First-principles data

We ran r2SCAN meta-GGA on Al3IrY3GeSi in P-6 and found that its mean imaginary part of the interband dielectric function from 800 to 2500 nm is 11.